Within WC, hafnium oxysulfide (P4/nmm) is found to have a calculated smallest direct gap of 1.022 eV.
Within DFT-PBEsol, LiTiRhPb (F-43m) (uniaxial strain ε = +0.5% along [001]) (remark: without LO-TO splitting) is found to have a highest optical phonon frequency at Γ of 387 1/cm.
Sr2AgGa (Fm-3m) was studied in hybrid DFT (HSE06), where its D(E) averaged from about 0.2 eV below to about 0.2 eV above EF equals 0.652 states/eV per atom and its Fermi velocity averaged over the Fermi surface equals 5.372 10⁵ m/s.
Within OFR2, LaNiP (I41md) is found to have a D(E) averaged from about 0.2 eV below to about 0.2 eV above EF of 0.476 states/eV per atom.